PET-OMat-S (machine-learned potential) gives LaAuZnGa2 [I-4m2] a volume per atom of 21 A^3/atom. TM predicts that Zr3Sc3Ru2Rh4 [I4/mmm] has a volume per atom of 17 A^3/atom. GGA-PBEsol gives La2CuLiSi2 [Amm2] a volume per atom of 21 A^3/atom. GFN1-xTB (tight binding) predicts that WPt8 [I4/mmm] has a volume per atom of 17 A^3/atom. r²SCAN gives ordered In0.75Ga0.25P [P-43m] a volume per atom of 24 A^3/atom. r²SCAN predicts that In3Ga2Sb5 [Cm] has a volume per atom of 33 A^3/atom. LDA gives GaAl4N3As2 [R3m] a volume per atom of 14 A^3/atom. r²SCAN+SOC predicts that La3GeSe2 [C2/m] has a volume per atom of 29 A^3/atom. GGA-PBEsol predicts that InAl5P3Bi3 [P3m1] has a volume per atom of 26 A^3/atom. HSE06+D3 gives IBrCl2 [P-1] (at 2 GPa) a volume per atom of 29 A^3/atom. MACE-MPA-0 (machine-learned potential) predicts that Ag2AuCu [P4/mmm] has a volume per atom of 17 A^3/atom. GGA-PBEsol gives zincblende beryllium sulfide (under 4.5 GPa pressure) a volume per atom of 14 A^3/atom. EAM (force field) predicts that AgZr2Al [P4/mmm] has a volume per atom of 21 A^3/atom. HSE gives AgPt [P4/mmm] (1 + 1 superlattice) a volume per atom of 16 A^3/atom. r²SCAN gives CaCu [Cmcm] a volume per atom of 24 A^3/atom. GGA-PBEsol predicts that ZrRu2Si [Fm-3m] has a volume per atom of 15 A^3/atom.